DFT results

| formula | symmetry | method | volume [Å³ per atom] |
|---|---|---|---|
| Al5Ag2Li3S10 | I-4 | r²SCANh | 20.4 |